Computed values

When the Hf-Ti-Ni compound Hf2TiNi2 [P4/mbm, no. 127] is calculated with r2SCAN, the Hf 5d partial density of states at the Fermi level per eV per Hf atom is 0.75, the Ti 3d partial density of states at the Fermi level per eV per Ti atom is 1.69 and the Ni 3d partial density of states at the Fermi level per eV per Ni atom is 0.37.
We ran r2SCAN on the La-Ir-Sn compound La2IrSn [Cmcm, no. 63] and found that its La 5d partial density of states at the Fermi level per eV per La atom is 0.48, its La 4f partial density of states at the Fermi level per eV per La atom is 0.059, its Ir 5d partial density of states at the Fermi level per eV per Ir atom is 0.16, its Sn 5s partial density of states at the Fermi level per eV per Sn atom is 0.022 and its Sn 5p partial density of states at the Fermi level per eV per Sn atom is 0.51.
When the La-Cu-In compound La3Cu2In9 [Immm, no. 71] is calculated with r2SCAN, the La 5d partial density of states at the Fermi level per eV per La atom is 0.90, the La 4f partial density of states at the Fermi level per eV per La atom is 0.085, the Cu 3d partial density of states at the Fermi level per eV per Cu atom is 0.10, the In 5s partial density of states at the Fermi level per eV per In atom is 0.057 and the In 5p partial density of states at the Fermi level per eV per In atom is 0.21.
We ran r2SCAN on the Ca-Ag compound Ca5Ag2 [C2/c, no. 15] and found that its Ca 3d partial density of states at the Fermi level per eV per Ca atom is 0.65 and its Ag 4d partial density of states at the Fermi level per eV per Ag atom is 0.026.
When the Ta-Nb-Pt compound Ta2NbPt8 [C2/m, no. 12] is calculated with r2SCAN, the Ta 5d partial density of states at the Fermi level per eV per Ta atom is 0.60, the Nb 4d partial density of states at the Fermi level per eV per Nb atom is 0.57 and the Pt 5d partial density of states at the Fermi level per eV per Pt atom is 0.25.
When the lanthanum yttrium indium carbide La2YInC [P4/mmm, no. 123] is calculated with r2SCAN, the La 5d partial density of states at the Fermi level per eV per La atom is 0.30, the La 4f partial density of states at the Fermi level per eV per La atom is 0.041, the Y 4d partial density of states at the Fermi level per eV per Y atom is 0.32, the In 5s partial density of states at the Fermi level per eV per In atom is 0.005, the In 5p partial density of states at the Fermi level per eV per In atom is 0.36 and the C 2p partial density of states at the Fermi level per eV per C atom is 0.28.
We ran r2SCAN on the Sr-Rh-Al compound SrRhAl2 [Cmcm, no. 63] and found that its Sr 4d partial density of states at the Fermi level per eV per Sr atom is 0.40, its Rh 4d partial density of states at the Fermi level per eV per Rh atom is 0.41 and its Al 3p partial density of states at the Fermi level per eV per Al atom is 0.45.
When the scandium vanadium silicide ScVSi [P4/nmm, no. 129] is calculated with r2SCAN, the Sc 3d partial density of states at the Fermi level per eV per Sc atom is 0.59, the V 3d partial density of states at the Fermi level per eV per V atom is 0.72 and the Si 3p partial density of states at the Fermi level per eV per Si atom is 0.090.
When the molybdenum cobalt silicide Mo2Co3Si [P63/mmc, no. 194] is calculated with r2SCAN, the Mo 4d partial density of states at the Fermi level per eV per Mo atom is 1.14, the Co 3d partial density of states at the Fermi level per eV per Co atom is 1.05 and the Si 3p partial density of states at the Fermi level per eV per Si atom is 0.15.
We ran r2SCAN on Y5BS4 [I4/m] and found that its Y 4d partial density of states at the Fermi level per eV per Y atom is 0.43, its B 2p partial density of states at the Fermi level per eV per B atom is 0.18 and its S 3p partial density of states at the Fermi level per eV per S atom is 0.052.
When the Ca-Pd-In compound Ca2Pd2In [C2/c, no. 15] is calculated with r2SCAN, the Ca 3d partial density of states at the Fermi level per eV per Ca atom is 0.18, the Pd 4d partial density of states at the Fermi level per eV per Pd atom is 0.10, the In 5s partial density of states at the Fermi level per eV per In atom is 0.027 and the In 5p partial density of states at the Fermi level per eV per In atom is 0.53.
When TiV [P4/nmm] is calculated with r2SCAN, the Ti 3d partial density of states at the Fermi level per eV per Ti atom is 1.44 and the V 3d partial density of states at the Fermi level per eV per V atom is 1.07.
When EuNiIO6 [P312, no. 149] is calculated with r2SCAN, the Eu 5d partial density of states at the Fermi level per eV per Eu atom is 0.023, the Eu 4f partial density of states at the Fermi level per eV per Eu atom is 1.50, the Ni 3d partial density of states at the Fermi level per eV per Ni atom is 0.58, the I 5p partial density of states at the Fermi level per eV per I atom is 0.006 and the O 2p partial density of states at the Fermi level per eV per O atom is 0.16.
When the Ti-Mn compound TiMn3 [Cm, no. 8] is calculated with r2SCAN, the Ti 3d partial density of states at the Fermi level per eV per Ti atom is 0.70 and the Mn 3d partial density of states at the Fermi level per eV per Mn atom is 0.41.
We ran r2SCAN on YPdBi [P63mc] and found that its Y 4d partial density of states at the Fermi level per eV per Y atom is 0.14, its Pd 4d partial density of states at the Fermi level per eV per Pd atom is 0.029, its Bi 6s partial density of states at the Fermi level per eV per Bi atom is 0.005 and its Bi 6p partial density of states at the Fermi level per eV per Bi atom is 0.040.
When the Y-Sc-Ru compound YSc2Ru [Immm, no. 71] is calculated with r2SCAN, the Y 4d partial density of states at the Fermi level per eV per Y atom is 0.67, the Sc 3d partial density of states at the Fermi level per eV per Sc atom is 1.08 and the Ru 4d partial density of states at the Fermi level per eV per Ru atom is 0.22.
When the Ba-Ag-In compound BaAg4In6 [P-6m2, no. 187] is calculated with r2SCAN, the Ba 5d partial density of states at the Fermi level per eV per Ba atom is 0.44, the Ag 4d partial density of states at the Fermi level per eV per Ag atom is 0.048, the In 5s partial density of states at the Fermi level per eV per In atom is 0.11 and the In 5p partial density of states at the Fermi level per eV per In atom is 0.35.
We ran r2SCAN on the yttrium manganese aluminum carbide YMn2AlC [Cmcm, no. 63] and found that its Y 4d partial density of states at the Fermi level per eV per Y atom is 0.29, its Mn 3d partial density of states at the Fermi level per eV per Mn atom is 0.46, its Al 3p partial density of states at the Fermi level per eV per Al atom is 0.16 and its C 2p partial density of states at the Fermi level per eV per C atom is 0.11.
When the Ti-Fe-Al compound Ti5Fe6Al [Immm, no. 71] is calculated with r2SCAN, the Ti 3d partial density of states at the Fermi level per eV per Ti atom is 0.12, the Fe 3d partial density of states at the Fermi level per eV per Fe atom is 0.23 and the Al 3p partial density of states at the Fermi level per eV per Al atom is 0.23.
When Cu3Sn [Pm-3m] is calculated with r2SCAN, the Cu 3d partial density of states at the Fermi level per eV per Cu atom is 0.090, the Sn 5s partial density of states at the Fermi level per eV per Sn atom is 0.098 and the Sn 5p partial density of states at the Fermi level per eV per Sn atom is 0.45.
We ran r2SCAN on Sc4Sb2AsTe [P2/m] and found that its Sc 3d partial density of states at the Fermi level per eV per Sc atom is 0.48, its Sb 5s partial density of states at the Fermi level per eV per Sb atom is 0.002, its Sb 5p partial density of states at the Fermi level per eV per Sb atom is 0.069, its As 4s partial density of states at the Fermi level per eV per As atom is 0.002, its As 4p partial density of states at the Fermi level per eV per As atom is 0.049 and its Te 5s partial density of states at the Fermi level per eV per Te atom is 0.003.
When the strontium iridium platinum germanide Sr2IrPt3Ge4 [P-4m2, no. 115] is calculated with r2SCAN, the Sr 4d partial density of states at the Fermi level per eV per Sr atom is 0.33, the Ir 5d partial density of states at the Fermi level per eV per Ir atom is 0.60, the Pt 5d partial density of states at the Fermi level per eV per Pt atom is 0.28, the Ge 4s partial density of states at the Fermi level per eV per Ge atom is 0.040 and the Ge 4p partial density of states at the Fermi level per eV per Ge atom is 0.33.
We ran r2SCAN on the tantalum vanadium antimonide TaV2Sb [P42/mmc, no. 131] and found that its Ta 5d partial density of states at the Fermi level per eV per Ta atom is 0.28, its V 3d partial density of states at the Fermi level per eV per V atom is 0.50, its Sb 5s partial density of states at the Fermi level per eV per Sb atom is 0.002 and its Sb 5p partial density of states at the Fermi level per eV per Sb atom is 0.028.
When the Sc-Sn compound ScSn [Cmcm, no. 63] is calculated with r2SCAN, the Sc 3d partial density of states at the Fermi level per eV per Sc atom is 0.83, the Sn 5s partial density of states at the Fermi level per eV per Sn atom is 0.005 and the Sn 5p partial density of states at the Fermi level per eV per Sn atom is 0.26.
We ran r2SCAN on the Mg-Nb-Rh compound Mg4NbRh5 [P4/mmm, no. 123] and found that its Nb 4d partial density of states at the Fermi level per eV per Nb atom is 0.82 and its Rh 4d partial density of states at the Fermi level per eV per Rh atom is 0.48.
When Na3PdBr6 [R-3] is calculated with r²SCAN+rVV10, the Pd 4d partial density of states at the Fermi level per eV per Pd atom is 1.72 and the Br 4p partial density of states at the Fermi level per eV per Br atom is 0.60.
When the titanium gold carbide Ti3AuC [P21/m, no. 11] is calculated with r2SCAN, the Ti 3d partial density of states at the Fermi level per eV per Ti atom is 0.85, the Au 5d partial density of states at the Fermi level per eV per Au atom is 0.095 and the C 2p partial density of states at the Fermi level per eV per C atom is 0.063.
When CaPd3In6 [P21/m] is calculated with r2SCAN, the Ca 3d partial density of states at the Fermi level per eV per Ca atom is 0.31, the Pd 4d partial density of states at the Fermi level per eV per Pd atom is 0.16, the In 5s partial density of states at the Fermi level per eV per In atom is 0.077 and the In 5p partial density of states at the Fermi level per eV per In atom is 0.34.
We ran r2SCAN on the Pt-Ag-Au compound PtAg2Au2 [P-1, no. 2] and found that its Pt 5d partial density of states at the Fermi level per eV per Pt atom is 0.39, its Ag 4d partial density of states at the Fermi level per eV per Ag atom is 0.045 and its Au 5d partial density of states at the Fermi level per eV per Au atom is 0.075.
We ran r2SCAN on the gold tin antimonide Au2SnSb [P4/mmm, no. 123] and found that its Au 5d partial density of states at the Fermi level per eV per Au atom is 0.11, its Sn 5s partial density of states at the Fermi level per eV per Sn atom is 0.061, its Sn 5p partial density of states at the Fermi level per eV per Sn atom is 0.62, its Sb 5s partial density of states at the Fermi level per eV per Sb atom is 0.044 and its Sb 5p partial density of states at the Fermi level per eV per Sb atom is 0.59.
We ran r2SCAN on the lutetium nickel arsenide LuNi4As2 [P42/mnm, no. 136] and found that its Lu 5d partial density of states at the Fermi level per eV per Lu atom is 0.46, its Lu 4f partial density of states at the Fermi level per eV per Lu atom is 0.003, its Ni 3d partial density of states at the Fermi level per eV per Ni atom is 0.78, its As 4s partial density of states at the Fermi level per eV per As atom is 0.020 and its As 4p partial density of states at the Fermi level per eV per As atom is 0.34.
When the nickel gallium silicide NiGaSi [F-43m, no. 216] is calculated with r2SCAN, the Ni 3d partial density of states at the Fermi level per eV per Ni atom is 0.23, the Ga 4s partial density of states at the Fermi level per eV per Ga atom is 0.029, the Ga 4p partial density of states at the Fermi level per eV per Ga atom is 0.22 and the Si 3p partial density of states at the Fermi level per eV per Si atom is 0.32.